compound & symmetry & method & density ρ [g/cc] & cohesive energy per atom [eV/atom] \\
\hline
K₂TcN₃ & Cmcm & r²SCAN & 3.02 & 4.04 \\